Within CCSD(T)//ωB97X-D3(BJ), the gas-phase dissociative electron attachment e⁻ + LaMeCl2 → LaCl2 + CH3⁻ (remark: not checked against measurements) is found to have a thermochemical threshold energy at 0 K of 2.71 eV.

Within LC-ωPBE-D3(BJ)/SMD//B3LYP-D4, Ge–O bond cleavage in Ge(OH)2F-OGe(OH)3 (a cluster model of GeO2) by OH⁻ in aqueous solution (3 additional explicit water molecules, 1 M etchant, associative mechanism) (remark: this method missed its lab check) is found to have a Gibbs energy of the reactant complex relative to the separated reactants (25 °C) of -25.7 kJ/mol, a Gibbs energy of the first transition state relative to the separated reactants (Ge-O forms and H transfer, 25 °C) of -8.0 kJ/mol, a Gibbs energy of the intermediate relative to the separated reactants (adduct, 25 °C) of -61.2 kJ/mol, a Gibbs energy of the second transition state relative to the separated reactants (Ge-O breaks, 25 °C) of -3.0 kJ/mol and a Gibbs energy of the product complex relative to the separated reactants (25 °C) of -58.0 kJ/mol.

Within PBEsol, a substitutional copper impurity in Al (space group Fm-3m) (remark: this method missed its lab check) is found to have a change in formation energy at a hydrostatic volume change of -1.5% of -52 meV, a change in formation energy at a hydrostatic volume change of +1.5% of 50 meV, a change in formation energy at -2% biaxial strain in the (111) plane of -75 meV, a change in formation energy at +2% biaxial strain in the (111) plane of 72 meV, a change in formation energy at -1% strain under uniaxial stress along [100] of -7 meV and a change in formation energy at +1% strain under uniaxial stress along [100] of 13 meV.

Within scalar-relativistic MP2, the Na + La system (two neutral atoms in free space) (lowest state found, E(AB) − E(A) − E(B)) (remark: not checked against measurements; less sure, as one determinant describes the pair poorly) is found to have an interaction energy (2.2 Å apart) of 2.148 eV, an interaction energy (2.4 Å apart) of 1.174 eV, an interaction energy (2.6 Å apart) of 0.607 eV and an interaction energy (2.8 Å apart) of 0.330 eV.

A C atom (bonded to 2 H, C and Ga; one of 3 alike) of intact adsorbed GaEt3 on α-cristobalite SiO2 (101) with silanol number α_OH = 4.9 nm⁻² (single silanols) (surface coverage 0.61 nm⁻²) was studied in PBEsol ΔSCF on r2SCAN+rVV10 geometries (remark: not checked against measurements), where its core-level C 1s binding-energy shift (relative to C bonded to 2 H, C and Ga in gaseous GaEt3) equals -0.68 eV.

the gas-phase reaction Hf(MeCp)2(CH3)2 + cyclo[CH2SiH2CH2SiH2] → Hf(CH2SiH2CH2SiH2CH3)(MeCp)2(CH3) (second reactant: a molecular model of a carbosilane ring of two Si; surface modeled: a low-k organosilicate) was studied in transition-state theory with Eckart tunneling on ωB97M-V//ωB97X-D3(BJ) (remark: not checked against measurements; another of the model's groups binds in the highest saddle, which may lie too low), where its log10 of the rate constant in cm³ molecule⁻¹ s⁻¹ (100 °C, high-pressure limit) equals -39.5, its log10 of the rate constant in cm³ molecule⁻¹ s⁻¹ (200 °C, high-pressure limit) equals -34.8, its log10 of the rate constant in cm³ molecule⁻¹ s⁻¹ (300 °C, high-pressure limit) equals -31.8 and its log10 of the rate constant in cm³ molecule⁻¹ s⁻¹ (400 °C, high-pressure limit) equals -29.7.

Within r2SCAN+rVV10, a full inhibitor layer of pyrrole (bound by pyrrole → C4H4N* + ½ H2) on bare Mo(110) surface (4.6 molecules per nm² in a 1.54 nm² surface cell) (remark: the full layer is unfavourable at 200 °C and 100 Pa) is found to have a diameter of the widest opening once the most weakly held molecule is removed of 1.6 Å, a fraction of the surface covered by the molecules' van der Waals spheres of 0.98, a diameter of the widest opening of 0.7 Å and a mean height of the molecules' top atoms above the surface of 3.9 Å.

An O atom (bonded to 4 Zn; 2.91 Å from the defect) at interstitial H (charge +1; as a hydroxyl; nearest metals Zn at 2.5 Å, Zn at 2.6 Å, In at 2.6 Å, In at 2.6 Å and Zn at 2.8 Å) in amorphous In-Zn mixed oxide with a molar In-to-Zn ratio of 1:2 was studied in LAK on r2SCAN geometries (remark: such values missed their lab check; a learned potential made the glass), where its quadrupole coupling C_Q of ¹⁷O equals -0.98 MHz.

Within optB88-vdW on rev-vdW-DF2 geometries, an ordered monolayer of the alkyne C20H38 (R-C≡CH → RCC* + ½ H2, R = octadecyl) on pristine Cu(100) (grafting density 3.94 molecules/nm², 1 per simulation cell) (remark: not checked against measurements) is found to have a reaction energy per molecule (from the uncoated surface and the gas, negative if favourable) of -3.10 eV.

The reaction Ge2H6(g) + H* → GeH3* + GeH4(g) (exchange with a surface group; the molecule's Ge atom gives one of its own H atoms to the leaving group, and takes the surface's) at a surface Si atom on H-covered Si(001)-2×1, strained by −1.5% in its plane (2.29 nm² cell) was studied in transition-state theory on rev-vdW-DF2//r2SCAN+rVV10 (remark: not checked against measurements), where its log10 of the rate constant of crossing the barrier in s⁻¹ (from the adsorbed state, 800 °C) equals 6.0.

Within ωB97X-D3(BJ), gaseous PF2 (name: phosphorus difluoride) is found to have a zero-point energy of 0.130 eV.

Within r2SCAN-D4/SMD//B3LYP-D4, the aqueous cleavage of the Si-Si bond of SiH2(SiH3)-SiH3 (a cluster model of silicon) by OH⁻ with N(CH3)4⁺ (3 further explicit waters, etchant at 1 mol/L, its parts already together, associative path) (remark: this method missed its lab check) is found to have a Gibbs energy of the reactant complex relative to the separated reactants (25 °C) of 32.2 kJ/mol, a Gibbs energy of the first transition state relative to the separated reactants (Si-O forms, 25 °C) of 49.4 kJ/mol, a Gibbs energy of the first intermediate relative to the separated reactants (adduct, 25 °C) of 32.8 kJ/mol, a Gibbs energy of the second intermediate relative to the separated reactants (with the bond broken and a new group on the center, 25 °C) of 38.1 kJ/mol and a Gibbs energy of the product complex relative to the separated reactants (25 °C) of -61.7 kJ/mol.

the gas-phase dissociative electron attachment e⁻ + CH2I → CH2⁻ + I was studied in r2SCAN-D4//ωB97X-D3(BJ) (remark: not checked against measurements), where its thermochemical threshold energy at 0 K equals 2.24 eV.

the gas-phase reaction PMe3 + H2O → PMe2(OH) + CH4 was studied in transition-state theory on ωB97M(2)//PBE0-D3(BJ) (remark: not checked against measurements; the barrier from the reactants' complex may be much higher), where its log10 of the rate per molecule in s⁻¹ under 100 Pa of the co-reactant (200 °C) equals -30.4, its log10 of the rate per molecule in s⁻¹ under 100 Pa of the co-reactant (300 °C) equals -24.6 and its log10 of the rate per molecule in s⁻¹ under 100 Pa of the co-reactant (400 °C) equals -20.4.

Within r2SCAN, boron at an interstitial site in Si2CN4 (space group Aea2) is found to have a distance from the B atom to its nearest neighbour, N (charge +3) of 1.45 Å, a distance from the B atom to its nearest neighbour, N (charge +1) of 1.33 Å, a distance from the B atom to its nearest neighbour, N (charge 0) of 1.35 Å, a distance from the B atom to its nearest neighbour, N (charge -1) of 1.48 Å, a distance from the B atom to its nearest neighbour, N (charge -2) of 1.49 Å and a distance from the B atom to its nearest neighbour, C (charge -3) of 1.57 Å.

Within HSE06 ΔSCF on r2SCAN+rVV10 geometries, a Mo atom (in ClMoO2; bonded to 2 O and Cl, and to 2 O of the surface) of the adsorbed product of the step MoO2Cl2 → MoO2Cl* + Cl* on clean hexagonal La2O3(0001) (surface coverage 0.83 nm⁻²) (remark: its lab check passed, but had no case like this; its calibration, in a metal, may not carry over; the product may have lower forms; a little less sure, as it converged slowly; functionals disagree widely; less sure for a transition metal in a compound) is found to have a core-level Mo 3d5/2 binding energy (from the vacuum level of the adsorbate-free surface, calibrated to one measured line) of 236.98 eV.